When the removal of one surface atom as SiH3(g) on Si(100) slab with H surface coverage of 13.5 atoms per square nanometre, built from the bare p(2×2) surface with buckled dimers (A = 1.18 nm² per surface cell) is calculated with RPBE//r2SCAN+rVV10 (remark: not checked against measurements; a rebuilt layer, which a real surface needn't reach; an upper bound), the lowest removal energy found among the sites, with any ligands supplied by the surface is 2.61 eV.